single Ni adatom at a triangular-microfacet step edge (B step) on the (111) face of Au | r2SCAN+rVV10 (remark: the adatom is metastable, as it's lower once it enters or rearranges the surface) | minimum Au distance at the step's foot 2.45 Å | AIM atomic charge at the step's foot 0.43 e | absolute Hirshfeld spin moment at the foot of the step 1.01 Bohr magnetons